Formula & Symmetry & Method & Result \\
\hline
PtCoRuSi6 & P3m1, no. 156 & DFT-PBE & DOS near EF (about ±0.2 eV) 0.363 states/eV per atom \\
SnCu & R-3m, no. 166 & rSCAN & DOS near EF (about ±0.2 eV) 0.347 states/eV per atom; average vF 12.56 10⁵ m/s \\